Ge4Se3S (space group P-1, #2), point defect Si_{S}, atomically ordered alloy by DD-RSH-CAM (remark: this charge state isn't settled) -> nearest-neighbor Si-Ge distance (charge state -1) 2.47 Å, displacement of Si from the lattice site in charge state -1 0.19 Å, nearest-neighbor Si-Ge distance (charge state -2) 2.47 Å, displacement of Si from the lattice site in charge state -2 0.13 Å
Ge4SeS3 (space group P-1, #2), point defect Si_{S}, chemically ordered alloy, 2i site, 3 Ge neighbors, mean bond length 2.44 Å by r2SCAN+rVV10 -> nearest-neighbor Si-Ge distance (charge state -1) 2.45 Å, displacement of Si from the lattice site in charge state -1 0.15 Å, nearest-neighbor Si-Ge distance (charge state -2) 2.45 Å, displacement of Si from the lattice site in charge state -2 0.11 Å